{"compound": "a-InGaZnO (In:Ga:Zn = 3:2:1)", "system": "In atom (bonded to 6 O; 3.59 Å from the defect) at an O vacancy holding one H (charge +1; as H on metal; the missing O was bonded to 2 In and 2 Ga; nearest metals In at 2.0 Å, Ga at 2.3 Å, In at 2.3 Å, Ga at 2.4 Å and In at 2.9 Å)", "method": "r2SCAN", "remark": "not checked against measurements; a learned potential made the glass; without the cell's charged background, about 0.2 eV higher per unit of positive charge; with the core hole its sign may differ", "ΔE_B(In 1s, initial state) with respect to the pristine-film In average [eV]": 0.29, "initial-state chemical shift of the In 1s XPS binding energy from the same atom's defect-free value [eV]": 0.10}